Computed values

We ran DFT (r2SCAN) on Rb2SrPu3O12 (P-1) and found that its electron density-of-states effective mass is 5.9 m_e, its effective conduction band density of states (300 K) is 3.6e+20 per cm³, its gap to the next-higher conduction band in the same spin channel is 0.02 eV, its energy separation to the opposite-spin conduction band minimum is 0.05 eV, its hole effective mass is 16 m_e and its density-of-states mass m<sub>d</sub>* for holes is 9.3 m_e.
We ran DFT (r2SCAN) on orthorhombic Li<sub>2</sub>CuBr<sub>3</sub> (Imm2) and found that its electron density-of-states effective mass is 0.36 m_e, its effective conduction band density of states (300 K) is 5.4e+18 per cm³, its energy separation between the two lowest conduction bands is 2.21 eV, its hole effective mass is 3.0 m_e, its density-of-states mass m<sub>d</sub>* for holes is 8.4 m_e and its effective DOS N<sub>v</sub> (T = 300 K) is 6.1e+20 per cm³.
When ludwigite Ni<sub>5</sub>SnO<sub>4</sub>(BO<sub>3</sub>)<sub>2</sub> is calculated with r2SCAN+U, the electron density-of-states effective mass is 0.48 m_e, the effective conduction band density of states (300 K) is 8.2e+18 per cm³, the gap to the next-higher conduction band in the same spin channel is 0.21 eV, the hole effective mass is 3.9 m_e, the density-of-states mass m<sub>d</sub>* for holes is 3.9 m_e and the effective DOS N<sub>v</sub> (T = 300 K) is 2e+20 per cm³.
When rhombohedral LaInPO (R-3m) is calculated with DFT (r2SCAN), the electron density-of-states effective mass is 4.3 m_e, the effective conduction band density of states (300 K) is 2.3e+20 per cm³, the energy separation between the two lowest conduction bands is 0.32 eV, the hole effective mass is 1.7 m_e, the density-of-states mass m<sub>d</sub>* for holes is 3.3 m_e and the effective DOS N<sub>v</sub> (T = 300 K) is 1.5e+20 per cm³.